First-principles data

NaSmSe2 (R-3m) by hybrid DFT (HSE06) (remark: 4f levels left out) → theoretical energy band gap 2.59 eV
ordered Mg0.8Zn0.2Se (R3m) by DD-r²SCANH with spin-orbit coupling → theoretical energy band gap 3.66 eV
terbium cobalt germanide Tb3Co2Ge4 (C2/m) by DFT (r2SCAN) (remark: 4f levels left out) → theoretical energy band gap 0.00 eV
YSCl (Pmmn) by hybrid DFT (HSE06) → theoretical energy band gap 3.91 eV
lanthanum silver oxide LaAgO2 (R-3m) by DD-RSH-CAM with spin-orbit coupling → theoretical energy band gap 5.13 eV
hafnium titanium carbide HfTi2C3 (Immm), nonmagnetic calculation by DFT (r2SCAN) → theoretical energy band gap 0.00 eV
Hf2ZrGeO8 (I-42m) by DD-RSH-CAM with spin-orbit coupling → theoretical energy band gap 7.10 eV
ordered Mg0.5Cd0.5Se (P-4m2) by DD-r²SCANH with spin-orbit coupling → theoretical energy band gap 2.97 eV